According to RPBE on rescaled r2SCAN geometries, TiN in Fm-3m (remark: not checked against measurements) has a bulk ballistic conductance per area at 300 K (along [001]) of 1.10 ×10¹⁵ S/m².
According to RPBE on rescaled r2SCAN geometries, NiAl in Pm-3m (remark: not checked against measurements) has a bulk ballistic conductance per area at 300 K (along [111]) of 1.05 ×10¹⁵ S/m².
According to r²SCAN, cubic rhodium silicide (RhSi) in P2_13, cubic (remark: not checked against measurements) has a bulk ballistic conductance per area at 300 K (along [110]) of 0.0981 ×10¹⁵ S/m².
At the PBEsol + non-self-consistent spin-orbit coupling on rescaled r2SCAN geometries level, tetragonal molybdenum silicide (MoSi2) in I4/mmm, tetragonal (remark: not checked against measurements) shows a bulk ballistic conductance per area at 300 K (along [100]) of 0.117 ×10¹⁵ S/m².
At the PBEsol + non-self-consistent spin-orbit coupling on rescaled r2SCAN geometries level, TaP in I41md (remark: not checked against measurements) shows a bulk ballistic conductance per area at 300 K (along [1-10]) of 0.0382 ×10¹⁵ S/m².
According to r2SCAN on rescaled PBEsol geometries, cubic Pt in Fm-3m, cubic (remark: not checked against measurements) has a bulk ballistic conductance per area at 300 K (along [10-1]) of 2.03 ×10¹⁵ S/m².
According to PBEsol + non-self-consistent spin-orbit coupling on rescaled r2SCAN geometries, cubic Ta in Im-3m, cubic (remark: not checked against measurements) has a bulk ballistic conductance per area at 300 K (along [10-1]) of 1.80 ×10¹⁵ S/m².
At the PBEsol + non-self-consistent spin-orbit coupling on rescaled r2SCAN geometries level, tetragonal niobium arsenide (NbAs) in I4_1md, tetragonal (remark: not checked against measurements) shows a bulk ballistic conductance per area at 300 K (along [100]) of 0.0464 ×10¹⁵ S/m².
At the PBEsol on rescaled r2SCAN geometries level, cubic PtAl intermetallic in P2_13, cubic (remark: not checked against measurements) shows a bulk ballistic conductance per area at 300 K (along [111]) of 0.208 ×10¹⁵ S/m².
At the PBEsol on rescaled r2SCAN geometries level, RuAl in Pm-3m (remark: not checked against measurements) shows a bulk ballistic conductance per area at 300 K (along [111]) of 1.39 ×10¹⁵ S/m².
At the r²SCAN level, hexagonal tantalum nitride (TaN) in P-6m2, hexagonal (remark: not checked against measurements) shows a bulk ballistic conductance per area at 300 K (along [2-1-10]) of 0.0358 ×10¹⁵ S/m².
According to r²SCAN, cubic Rh in Fm-3m, cubic (remark: not checked against measurements) has a bulk ballistic conductance per area at 300 K (along [110]) of 2.31 ×10¹⁵ S/m².
According to PBEsol + non-self-consistent spin-orbit coupling on rescaled r2SCAN geometries, RhAl in Pm-3m (remark: not checked against measurements) has a bulk ballistic conductance per area at 300 K (along [010]) of 0.478 ×10¹⁵ S/m².
According to PBEsol on rescaled r2SCAN geometries, cubic ruthenium silicide (RuSi) in Pm-3m, cubic (remark: not checked against measurements) has a bulk ballistic conductance per area at 300 K (along [010]) of 0.455 ×10¹⁵ S/m².
At the PBEsol on rescaled r2SCAN geometries level, orthorhombic titanium silicide (TiSi2) in Fddd, orthorhombic (with a the shortest axis and c the longest) (remark: not checked against measurements) shows a bulk ballistic conductance per area at 300 K (along [100]) of 0.672 ×10¹⁵ S/m².
At the r²SCAN level, cubic IrAl intermetallic in Pm-3m, cubic (remark: not checked against measurements) shows a bulk ballistic conductance per area at 300 K (along [100]) of 0.322 ×10¹⁵ S/m².